DFT results

| Formula | Space group | System | Method | WF [eV] |
|---|---|---|---|---|
| HfSe2TaTe2 | P2/m, #10 | sheet, 1 layer | optB88-vdW | 4.73 |
| Au2BaMgZn | - | (100) film, about 9 Å thick, with Ag for the outermost Au | HISS | 3.31 |
| MoNb4 | - | (110) film, about 10 Å thick ({310} on the underlying cubic axes), with W for the outermost Nb | AM05 | 3.61 |
| (001)-oriented C2Ti2V surface | C2/m, #12 | 16.6 Å film | PBEsol | 3.06 |
| (001)-oriented AlSe2Y3 surface | Immm, #71 | 6.3 Å film | BLYP | 2.84 |
| (100)-oriented Ca2Cu3O5 surface | Cmmm, #65 | 7.7 Å film | HSE06 | 4.84 |
| (11-20)-oriented HgMnSe2 surface | R-3m, #166 | 8.4 Å film | r2SCAN | 5.47 |
| (010)-oriented La5NiTe2 surface | Pbam, #55 | 18.8 Å film | PBEsol | 2.84 |